First-principles data

YSc4N5 (space group I4/m); r2SCAN meta-GGA; density ρ 4.66 g cm⁻³; E_compound − E_competing phases 49 meV/atom; cohesive energy per atom 6.50 eV atom⁻¹
SnIrO4 (space group Pmma); r2SCAN+rVV10; density ρ 9.22 g cm⁻³; E_compound − E_competing phases 25 meV/atom; cohesive energy per atom 5.19 eV atom⁻¹; D(EF) 0.23 per eV per atom